DFT results

At the r²SCAN-D4/SMD//B3LYP-D4 level, the GeH₃-SnH₃ + HO₂⁻ reaction in aqueous solution (Ge–Sn bond oxidation, GeSn cluster model) (microsolvated by 3 additional waters, 1 mol/L etchant, concerted oxidation) (remark: this method missed its lab check; the change with temperature is unreliable) shows a log10 of the reaction rate per bond in 1/s from the Eyring equation at 80 °C with 1 M etchant of 1.8.

According to r²SCAN-D4/SMD//B3LYP-D4, Si–O scission (cluster: Si(CH₃)(OH)₂-OH, model for: low-k OSG, etchant: aq. HF₂⁻) (1 M etchant, 3 more waters treated explicitly, associative channel) (remark: this method missed its lab check; the change with temperature is unreliable) has a log10 of the reaction rate per bond in 1/s from the Eyring equation at 80 °C with 1 M etchant of 2.9.

At the ωB97M-V/C-PCM//B3LYP-D4 level, the hydrolytic breaking of the Si-Si bond by aqueous acid (H₃O⁺) in silicon modeled as the cluster SiH(SiH₃)(OH)-SiH₃ (1 M etchant, 3 more waters treated explicitly, associative channel) (remark: this method missed its lab check; the change with temperature is unreliable; probably too high, as the hydronium must stay beside the bond) shows a log10 of the reaction rate per bond in 1/s from the Eyring equation at 80 °C with 1 M etchant of -14.2 and a log10 of the reaction rate per bond in 1/s from the Eyring equation at 160 °C with 1 M etchant of -11.2.

At the ωB97M-V/C-PCM//B3LYP-D4 level, the oxidation of the Si-Si linkage in Si(OH)₃-SiH₃ (a molecular model of silicon) in aqueous media with H₂O₂ as the oxidant (stepwise oxidative pathway, 1 M etchant, 6 added explicit waters) (remark: this method missed its lab check; the change with temperature is unreliable) shows a log10 of the reaction rate per bond in 1/s from the Eyring equation at 80 °C with 1 M etchant of -3.5.

According to PBE0-D3(BJ)/SMD//B3LYP-D4, the aqueous cleavage of the Hf-O bond of Hf(OH)3-OZr(OH)3 (a cluster model of doped or mixed HfO2) by water (3 further explicit waters, in pure water, hydrolysis) (remark: this method missed its lab check; the change with temperature is unreliable; the metal has fewer neighbors than in many solids, so may react far more easily than its film; the metal may hold too few waters; ωB97M-V's barriers on metals are below measured ones; forms with a further bridge, which can be much lower, were left out) has a per-bond log10 TST rate (rate in s⁻¹) in water alone at T = 80 °C of 5.4 and a per-bond log10 TST rate (rate in s⁻¹) in water alone at T = 160 °C of 6.6.

At the r²SCAN-D4/SMD//B3LYP-D4 level, the breaking of the Si-N bond by HF₂⁻(aq) in SiN_x modeled as the cluster Si(OH)₃-NH₂ (1 M etchant, 3 more waters treated explicitly, associative channel) (remark: this method missed its lab check; the change with temperature is unreliable; ωB97M-V's Si-N barriers are far below those from measured etch rates) shows a log10 of the reaction rate per bond in 1/s from the Eyring equation at 80 °C with 1 M etchant of 8.7.

At the r²SCAN-D4/SMD//B3LYP-D4 level, the reaction Ge(OH)₃-OGe(OH)₃ + CH3COOH (aq, Ge-O cleavage, GeO₂ cluster model) (1 M etchant, 3 more waters treated explicitly, associative channel) (remark: this method missed its lab check; the change with temperature is unreliable) shows a log10 of the reaction rate per bond in 1/s from the Eyring equation at 80 °C with 1 M etchant of 5.8.

According to ωB97M-V/C-PCM//B3LYP-D4, the aqueous cleavage of the Ge-Ge bond of GeH2(GeH3)-GeH3 (a cluster model of germanium) by acid hydrolysis with H3O⁺ (3 extra explicit H2O, [etchant] = 1 M, direct route, no adduct) (remark: this method missed its lab check; the change with temperature is unreliable; ωB97M-V's barriers for Ge and SiGe are far above those from measured etch rates) has a log10 of the reaction rate per bond in 1/s from the Eyring equation at 80 °C with 1 M etchant of -19.1 and a log10 of the reaction rate per bond in 1/s from the Eyring equation at 160 °C with 1 M etchant of -14.9.

According to LC-ωPBE-D3(BJ)/SMD//B3LYP-D4, Si–N bond cleavage in the silicon oxynitride cluster model Si(NHSiH₃)(OSiH₃)(OH)-NHSiH₃ by F⁻ in aqueous solution (1 M etchant, 3 more waters treated explicitly, associative channel) (remark: this method missed its lab check; the change with temperature is unreliable; ωB97M-V's Si-N barriers are far below those from measured etch rates) has a log10 of the reaction rate per bond in 1/s from the Eyring equation at 80 °C with 1 M etchant of 0.1.

At the PBE0-D3(BJ)/SMD//B3LYP-D4 level, the aqueous cleavage of the Ge-Ge bond of GeH2(GeH3)-GeH3 (a cluster model of germanium) by water (helped by H3PO4) (3 further explicit waters, etchant at 1 mol/L, direct path with no adduct) (remark: this method missed its lab check; the change with temperature is unreliable; ωB97M-V's barriers for Ge and SiGe are far above those from measured etch rates) shows a log10 of the reaction rate per bond in 1/s from the Eyring equation at 80 °C with 1 M etchant of -15.2 and a log10 of the reaction rate per bond in 1/s from the Eyring equation at 160 °C with 1 M etchant of -11.9.

According to LC-ωPBE-D3(BJ)/SMD//B3LYP-D4, the bond-breaking attack of water aided by ethylenediamine on the Si–Si bond of the Si model cluster SiH₂(SiH₃)-SiH₃ in aqueous solution (1 M etchant, 3 more waters treated explicitly, associative channel) (remark: this method missed its lab check; the change with temperature is unreliable) has a log10 of the reaction rate per bond in 1/s from the Eyring equation at 80 °C with 1 M etchant of -0.5.

At the r²SCAN-D4/SMD//B3LYP-D4 level, the aqueous oxidation of the Si-P bond of SiH2(OH)-PH2 (a cluster model of phosphorus-doped silicon) by HO2⁻ (stepwise oxidative pathway, 1 M etchant, 3 added explicit waters) (remark: this method missed its lab check; the change with temperature is unreliable) shows a log10 of the reaction rate per bond in 1/s from the Eyring equation at 80 °C with 1 M etchant of 7.2.

According to ωB97M-V/C-PCM//B3LYP-D4, the aqueous oxidation of the Si-Si bond of SiH2(OH)-SiH2BH3⁻ (a cluster model of boron-doped silicon) by H2O2 (stepwise oxidative pathway, 1 M etchant, 3 added explicit waters) (remark: this method missed its lab check; the change with temperature is unreliable) has a log10 of the reaction rate per bond in 1/s from the Eyring equation at 80 °C with 1 M etchant of -6.9.

According to r²SCAN-D4/SMD//B3LYP-D4, Hf–N bond scission by HF(aq) in the Hf(OH)₃-NH₂ cluster model of an oxidized Hf nitride surface (3 additional explicit water molecules, 1 M etchant, pathway in which the metal first binds the incoming group) (remark: this method missed its lab check; the change with temperature is unreliable; the metal has fewer neighbors than in many solids, so may react far more easily than its film; the metal may hold too few waters; ωB97M-V's barriers on metals are below measured ones) has a log10 of the reaction rate per bond in 1/s from the Eyring equation at 80 °C with 1 M etchant of 4.7.

At the PBE0-D3(BJ)/SMD//B3LYP-D4 level, the aqueous cleavage of the Si-O bond of Si(OH)2(O⁻)-OSiH3 (a cluster model of SiO2 in an alkali) by H3PO4 (1 M etchant, 3 more waters treated explicitly, associative channel) (remark: this method missed its lab check; the change with temperature is unreliable) shows a log10 of the reaction rate per bond in 1/s from the Eyring equation at 80 °C with 1 M etchant of 2.5 and a log10 of the reaction rate per bond in 1/s from the Eyring equation at 160 °C with 1 M etchant of 4.1.

At the LC-ωPBE-D3(BJ)/SMD//B3LYP-D4 level, the reaction of the SiGe model cluster GeH₂(SiH₃)-SiH₃ with OH⁻ and N(CH₃)₄⁺ in water that breaks the Ge–Si bond (adduct-free direct pathway, 1 M etchant as a preformed complex, 3 added explicit waters) (remark: this method missed its lab check; the change with temperature is unreliable; ωB97M-V's barriers for Ge and SiGe are far above those from measured etch rates) shows a log10 of the pseudo-first-order Eyring rate constant per bond in s⁻¹ at 80 °C and 1 mol/L preassociated etchant of -6.8.